Computed values

Calculations on an O atom (bonded to 2 In and 1 Ga; 3.45 Å from the defect) at interstitial H (charge -1; as a hydroxyl; nearest metals In at 2.6 Å, Zn at 2.6 Å, Ga at 2.7 Å, In at 2.7 Å and In at 2.7 Å) in amorphous InGaZnO4 with DFT (r2SCAN) (remark: not checked against measurements; a learned potential made the glass; metals trap two of the electrons, and in HSE06 such forms are almost never as stable as charge +1; without the cell's charged background, about 0.2 eV higher per unit of positive charge; with the core hole its sign may differ) yield an O 1s XPS binding energy shift (initial-state approximation) referenced to the mean of all O sites in the defect-free film of -0.84 eV and a change in the atom's initial-state O 1s binding energy on introducing the defect of -0.04 eV.

With DFT (r2SCAN), we obtain for an O atom (neighbours Zn at 1.88 Å (which has 3 O), Zn at 1.95 Å (4 O), Zn at 1.99 Å (4 O), Zn at 2.00 Å (4 O); 3.8 Å from the defect) at an O vacancy holding one H (charge -1; as H on metal; the missing O was bonded to 3 In and 1 Zn; nearest metals In at 1.7 Å, Zn at 2.0 Å, Zn at 2.2 Å, Zn at 2.7 Å and Zn at 3.0 Å) in amorphous indium zinc oxide with an atomic In:Zn ratio of 1:3 (remark: not checked against measurements; a learned potential made the glass; it may ionize in a larger cell; metals trap two of the electrons, and in HSE06 such forms are almost never as stable as charge +1; without the cell's charged background, about 0.2 eV higher per unit of positive charge; with the core hole its sign may differ) an O 1s XPS binding energy shift (initial-state approximation) referenced to the mean of all O sites in the defect-free film of 0.61 eV and a change in the atom's initial-state O 1s binding energy on introducing the defect of 0.43 eV.

Calculations on an O atom (bonded to 4 Ga; 2.70 Å from the defect) at interstitial H (charge -1; as a hydroxyl; nearest metals Ga at 2.3 Å, Ga at 2.5 Å, Ga at 2.6 Å, Ga at 2.9 Å and Ga at 3.2 Å) in amorphous Ga<sub>2</sub>O<sub>3</sub> with DFT (r2SCAN) (remark: not checked against measurements; a learned potential made the glass; metals trap two of the electrons, and in HSE06 such forms are almost never as stable as charge +1; includes a lasting rearrangement of the glass; without the cell's charged background, about 0.2 eV higher per unit of positive charge; with the core hole its sign may differ) yield an O 1s XPS binding energy shift (initial-state approximation) referenced to the mean of all O sites in the defect-free film of -0.65 eV and a change in the atom's initial-state O 1s binding energy on introducing the defect of -0.68 eV.

Calculations on an O atom (bonded to 4 In; 3.50 Å from the defect) at interstitial H (charge -1; as a hydroxyl; nearest metals Zn at 2.4 Å, In at 2.7 Å, In at 2.8 Å, Ga at 2.9 Å and In at 3.1 Å) in amorphous In-Ga-Zn oxide (In:Ga:Zn = 2:2:1) with DFT (r2SCAN) (remark: not checked against measurements; a learned potential made the glass; metals trap two of the electrons, and in HSE06 such forms are almost never as stable as charge +1; without the cell's charged background, about 0.2 eV higher per unit of positive charge; with the core hole its sign may differ) yield an O 1s XPS binding energy shift (initial-state approximation) referenced to the mean of all O sites in the defect-free film of -0.10 eV and a change in the atom's initial-state O 1s binding energy on introducing the defect of -0.20 eV.